Calculated properties

Compound & System & Method & Remark & Bond length F-Ta [Å] & Bond length F-Si (to the surface) [Å] & Height above the adsorbate-free surface's top heavy atom [Å] \\
\hline
Si(100)-(2×1), with one Cl on each dimer atom & F atom (in F5Ta; bonded to Ta, and to Si of the surface) of reacted TaF5 (turned into ClF5Ta (with Cl from the slab, on Si)), coverage 0.85 per nm² & r2SCAN+rVV10 & other products may be lower & 2.31 & 1.67 & -0.5 \\